Compound  Symmetry  Case  Functional  Result
tetragonal Mg₃Mo₅Rh₄  P4/mmm, #123  -  r²SCAN  bulk modulus B 177 GPa
trigonal KLaCd₂Te₂S₂  P3̄m1, #164  (112̄0) slab  r2SCAN+rVV10  γ_surf 0.53 J/m2
Mg15Ti2O14NF4  P2/m  -  r²SCAN  net spin moment 0.00 μB per atom
cubic Ba₂TaMoO₆  Fm3̄m, #225  -  r2SCAN+U  heat of formation -3.11 eV per atom